## gas-phase dissociation InMe(PH3)⁻ → InMe⁻ + PH3
ωB97M-V//ωB97X-D3(BJ) results
remark: not checked against measurements; more diffuse functions might bind the anion more
energy change on dissociation at 0 K: 0.04 eV

## α-quartz SiO2 (P3221), S on O's site next to a vacancy of O, net spin 1 μB at charge +1 and 0 μB at charge 0, in a metastable form at charge 0
HSE06 results
remark: one charge is never the lowest (negative U); such barriers missed their lab check, and real ones can be far lower
classical electron-capture energy barrier from the crossing of the configuration-coordinate curves, initial charge +1: 0.44 eV
Marcus barrier for electron capture in charge state +1: 0.40 eV
Marcus barrier height for hole trapping at the defect with charge 0: 2.00 eV

## Mo(110) with an adatom, reaction Mo(CO)5* + CO(g) → Mo(CO)6* at the added Mo atom (originally bonded to 4 Mo), 1.75 nm² slab cell
RPBE//r2SCAN+rVV10 results
remark: not checked against measurements; a ligand lies nearer to the terrace than to the adatom; a state may be metastable
ligand uptake energy (negative = exothermic): 0.05 eV

## antiferrodistortive SrTiO₃, interstitial hydrogen atom, defect charge of +1
r2SCAN results
remark: such values missed their lab check
initial-state O 1s BE shift vs. pristine bulk (one atom, 1.0 Å from defect center): 1.20 eV
initial-state O 1s BE shift vs. pristine bulk (one atom, 2.0 Å from defect center): 0.07 eV
initial-state O 1s BE shift vs. pristine bulk (one atom, 2.1 Å from defect center): 0.09 eV
average change in oxygen 1s binding energy from its perfect-crystal value for 4 atoms 2.9 Å from the defect center (initial-state approximation): 0.01 eV
initial-state O 1s BE shift vs. pristine bulk (one atom, 3.3 Å from defect center): 0.00 eV
initial-state O 1s BE shift vs. pristine bulk (one atom, 3.4 Å from defect center): 0.10 eV